First-principles data

compound	symmetry	functional	result
Ga₃Al₃N₂P₃As	Cm, No. 8	r2SCAN meta-GGA	average Ga nearest-neighbor distance 2.053 Å; average Al nearest-neighbor distance 2.071 Å
InAlGaNAs2	P1	DFT (PBEsol)	average Ga nearest-neighbor distance 2.131 Å